VIr2 (I41/amd)
functional: DFT (PBEsol)
lowest optical-branch frequency at the BZ center (negative for an imaginary mode): 63.75 1/cm

Pb2RuBiO6 (P21/c), (001) surface, 4.2 Å film
functional: hybrid DFT (HSE06)
remark: not the ground state
highest spin moment of any atom: 0.198 Bohr magnetons

PbNiNa2O4 (P2/m), neutral Pb_{Ni}, 32-atom cell, from the pure elements
functional: DFT (PBEsol)
E_f: 0.5 eV

ZrVS2Se2 (P2/m), sheet, 1 layer
functional: r²SCAN+D3(BJ)+SOC
work function Φ: 5.9 eV

V5Se8 (C2/m), neutral Se-on-V antisite (site 2 of 3), 26-atom cell
functional: DFT (PBEsol)
remark: doubtful
density of states within about 0.4 eV of the Fermi energy: 0.671 states/eV per atom
spin polarization ratio near the Fermi energy: 14.03 %
total spin moment per cell: 2.242 Bohr magnetons
highest spin moment of any atom: 1.378 Bohr magnetons

(10-10) PdCo5 surface (P-3m1), 4.4 Å film
functional: hybrid DFT (HSE06)
calculated VBM–CBM gap: 0.0 eV

Zn4AgLa2Ge3 (C222)
functional: HISS
density of states within about 0.4 eV of the Fermi energy: 0.192 states/eV per atom

(010) Ti2ScN3 surface (Immm), 8.6 Å film
functional: DFT (r2SCAN)
average distance from each atom to its closest neighbor: 2.079 Å
film thickness t from the outermost nuclear positions: 6.536 Å
minimum interatomic distance: 1.972 Å